{"formula": "Ti2RhSi2 (titanium rhodium silicide)", "sg": "C2/m", "case": "(001) surface, 7.9 Å film", "xc": "vdW-DF2", "surface energy [J/m2]": 1.7}
{"formula": "Sc6O5", "sg": "C2/m", "case": "(010) surface, 9.4 Å film", "xc": "r²SCAN", "surface energy [J/m2]": 1.6}
{"formula": "WMo2O6 (tungsten molybdenum oxide)", "sg": "P4_2/mnm", "case": "(100) surface, 4.9 Å film", "xc": "r²SCAN", "surface energy [J/m2]": 1.7}
{"formula": "copper(II) pyrovanadate (Cu2V2O7)", "sg": "Fdd2", "case": "(010) surface, 5.1 Å film", "xc": "r2SCAN+D3(BJ)", "remark": "not the ground state", "surface energy [J/m2]": 0.6}
{"formula": "CMo2NTi2(010) surface", "sg": "Imm2", "case": "4.2 Å film", "xc": "PET-MAD-S 1.6 (machine-learned potential)", "surface energy [J/m2]": 2.2}
{"formula": "Ta-Pt-Ni compound TaPt3Ni", "sg": "C2/c", "case": "(110) surface, 8.5 Å film", "xc": "GGA-PBEsol", "surface energy [J/m2]": 2.5}
{"formula": "Hf4AlP (hafnium aluminum phosphide)", "sg": "I422", "case": "(100) surface, 13.1 Å film", "xc": "MS1", "remark": "doubtful: it includes the strain energy of another functional's geometry", "surface energy [J/m2]": 2.4}
{"formula": "Ag4SbSe4(110) surface", "sg": "C2/m", "case": "14.7 Å film", "xc": "HSE", "remark": "doubtful: it includes the strain energy of another functional's geometry", "surface energy [J/m2]": 0.2}
{"formula": "Ti-Ta compound TiTa", "sg": "P4/nmm", "case": "(100) surface, 4.9 Å film", "xc": "EAM (force field)", "surface energy [J/m2]": 1.9}
{"formula": "AuSnSb (gold tin antimonide)", "sg": "P2_13", "case": "(001) surface, 13.3 Å film", "xc": "HSE", "remark": "doubtful: it includes the strain energy of another functional's geometry", "surface energy [J/m2]": 0.3}
{"formula": "TaVSi (tantalum vanadium silicide)", "sg": "P4/nmm", "case": "(100) surface, 12.3 Å film", "xc": "MS0", "remark": "doubtful: it includes the strain energy of another functional's geometry", "surface energy [J/m2]": 2.9}
{"formula": "PtNi3", "sg": "R-3m", "case": "(10-10) surface, 6.0 Å film", "xc": "r²SCAN", "surface energy [J/m2]": 2.1}
{"formula": "ScRuCoP2 (scandium ruthenium cobalt phosphide)", "sg": "I-4m2", "case": "(100) surface, 3.8 Å film", "xc": "MS0", "remark": "doubtful: it includes the strain energy of another functional's geometry", "surface energy [J/m2]": 1.9}
{"formula": "Fe-Co-Pd compound FeCo3Pd2", "sg": "P3m1", "case": "(11-20) surface, 5.2 Å film", "xc": "EAM (force field)", "surface energy [J/m2]": 1.9}
{"formula": "Cr-Fe-Al compound Cr2FeAl", "sg": "F-43m", "case": "(110) surface, 4.0 Å film", "xc": "WC", "remark": "doubtful: it includes the strain energy of another functional's geometry", "surface energy [J/m2]": 2.4}
{"formula": "Cr-Co compound CrCo4", "sg": "I4/m", "case": "(110) surface, 11.6 Å film", "xc": "r²SCAN", "remark": "doubtful", "surface energy [J/m2]": 2.9}